Simulation summary

Within HSE, P-site S (SP) (site 4 of 5) in B6P5Sb in Cm (1 out of 10) is found to have a calculated maximum gap around the Fermi energy of 0.829 eV and a calculated energy separation between the highest filled and lowest empty states of 0.000 eV.

Na2PdNiO4 in P2/m was studied in r²SCAN, where its E_form equals -1.25 eV atom⁻¹.

Within BEEF-vdW, Zn substituting for Sn in Ba2Au7Sn in P-4m2 (1 in 4) is found to have a N(E) within ~0.4 eV of EF of 0.355 states/eV per atom.

Zn-site Cr (CrZn) in zinc telluride (ZnTe) in P6422 (1 out of 12) was studied in r2SCAN+rVV10, where its total magnetization of the cell equals 4 μB and its largest local magnetic moment (spin contribution) equals 3.838 μB.

A neutral Cs vacancy (10-fold site) in Cs3CdCl5 in I4/mcm (36-atom cell, from the pure elements) was studied in r2SCAN+D3(BJ)-ATM, where its formation energy equals 5.90 eV.

Within HSE, the neutral Cd vacancy (VCd) (site 3 of 3) in Cd3Zn4Te7 in P1 (42-atom supercell) (remark: doubtful: the run may have ended in a false, metastable or unconverged electronic or spin state) is found to have a calculated maximum gap around the Fermi energy of 1.796 eV and a calculated energy separation between the highest filled and lowest empty states of 0.000 eV.

In-site Pt (PtIn) (6-fold site) in In3Se4 in R-3m (1 out of 12) was studied in r2SCAN+rVV10, where its lattice constant a equals 3.994 angstrom, its length of lattice vector c equals 38.46 angstrom, its average distance from the dopant site to its 6 nearest neighbors equals 2.707 angstrom and its volume change per atom equals 0.155 %.

The (001) surface of MnFeGe in Pnma (11.2 Å slab) was studied in HSE, where its magnetic moment equals 2.01 μ_B/atom.

Within optB88-vdW, O substituting for F in CsInF3 in R-3 (1 in 18) (remark: doubtful) is found to have a total magnetization of the cell of 0.112 μB and a largest local magnetic moment (spin contribution) of 0.048 μB.

Zn substituting for Al (next to 7 Al, 6 Fe and 1 La) in LaFe5Al7 in C2 (1 in 14) was studied in GGA-PBEsol, where its N(E) within ~0.4 eV of EF equals 0.696 states/eV per atom, its spin polarization near the Fermi level equals -17.78 %, its total magnetization of the cell equals 15.47 μB and its largest local magnetic moment (spin contribution) equals 2.060 μB.

Bi substituting for Ti in Mg2TiO4 in P4122 (1 in 4) was studied in LAK, where its total magnetization of the cell equals 0.959 μB and its largest local magnetic moment (spin contribution) equals 0.170 μB.

Within PBEsol+DMFT, Fe-site Al (AlFe) in Fe2NiB2 in P4/mbm (1 out of 16) is found to have a maximum long-time d-shell magnetic moment in the paramagnetic phase of 0.927 μB and a largest instantaneous d-shell magnetic moment of 1.921 μB.